Simulation summary

gaseous Zr(NEtMe)2, name: bis(ethylmethylamido)zirconium; ωB97X-D3(BJ) (remark: a ground state's spin is unsure); Zr Hirshfeld charge 0.26 e; Hirshfeld charge on each ethylmethylamido ligand -0.12 e
gaseous Zr(OH)3⁻, singlet, anion of: trihydroxozirconium; ωB97X-D3(BJ); Zr Hirshfeld charge 0.02 e; min. Hirshfeld charge, single OH ligand -0.36 e; maximum Hirshfeld group charge q(OH) of an individual hydroxo ligand -0.31 e
gaseous ZrF4(PMe3)⁻, doublet, anion of: tetrafluoro(trimethylphosphine)zirconium; ωB97X-D3(BJ) (remark: the ion is at best metastable); Zr Hirshfeld charge 0.39 e; lowest net atomic charge on F from Hirshfeld population analysis -0.37 e; highest net charge on an individual fluorine atom from Hirshfeld population analysis -0.36 e; Hirshfeld charge on the trimethylphosphine ligand 0.07 e; integrated spin density on the Zr atom (Hirshfeld partitioning) 0.77; lowest Hirshfeld spin population among the fluorine atoms 0.01
gaseous Zr(NH2)3, name: triamidozirconium; ωB97X-D3(BJ); Zr Hirshfeld charge 0.57 e; Hirshfeld q(NH2) per ligand -0.19 e; integrated spin density on the Zr atom (Hirshfeld partitioning) 0.96; net Hirshfeld spin per NH2 fragment 0.01
gaseous ZrF(NMe2)⁻, doublet, anion of: (dimethylamido)fluorozirconium; ωB97X-D3(BJ); Zr Hirshfeld charge -0.23 e; F Hirshfeld charge -0.36 e; dimethylamido ligand charge (Hirshfeld) -0.41 e; integrated spin density on the Zr atom (Hirshfeld partitioning) 0.98; integrated spin density on the F atom (Hirshfeld partitioning) 0.01; Hirshfeld spin pop. on NMe2 0.01
gaseous ZrCl3(NSi2H6), name: trichloro(disilylamido)zirconium; ωB97X-D3(BJ); Zr Hirshfeld charge 0.64 e; lowest net atomic charge on Cl from Hirshfeld population analysis -0.19 e; highest net charge on an individual chlorine atom from Hirshfeld population analysis -0.16 e; Hirshfeld charge on the disilylamido ligand -0.09 e
gaseous ZrEtCl⁻, doublet, anion of: chloro(ethyl)zirconium; ωB97X-D3(BJ); Zr Hirshfeld charge -0.21 e; ethyl group Hirshfeld charge q(Et) -0.41 e; Cl Hirshfeld charge -0.38 e; integrated spin density on the Zr atom (Hirshfeld partitioning) 0.97; Hirshfeld spin population of the C2H5 ligand 0.02; integrated spin density on the Cl atom (Hirshfeld partitioning) 0.01